At the RPBE//r2SCAN+rVV10 level, hydroxylated bixbyite In2O3(111), with 3.4 bridging OH per nm², after replacing 0.6 OH per nm² by F (1.78 nm² cell) shows a ΔE_vac vs. the unmodified surface (referenced to the potential deep in the slab) of 0.24 eV.
At the HSE06//r2SCAN+rVV10 level, initially clean m-HfO2(-111) after O → 2 Cl exchange at 5.3 O sites per nm² (surface area of 1.31 nm² per cell) (remark: a rebuilt layer, which a real surface needn't reach) shows a ΔE_vac vs. the unmodified surface (referenced to the potential deep in the slab) of 2.36 eV.
According to HSE06//r2SCAN+rVV10, initially clean m-ZrO2(-111) after O → 2 Cl exchange at 3.0 O sites per nm² (surface area of 1.33 nm² per cell) has a ΔE_vac vs. the unmodified surface (referenced to the potential deep in the slab) of 1.28 eV.
At the HSE06//r2SCAN+rVV10 level, initially bare Si0.5Ge0.5(100), with buckled dimers (p(2×2)), after adsorbing 3.3 HCl per nm² (surface area of 1.23 nm² per cell) (remark: one random arrangement of the alloy; r2SCAN+rVV10 missed its lab check on level shifts) shows a ΔE_vac vs. the unmodified surface (referenced to the potential deep in the slab) of 0.43 eV.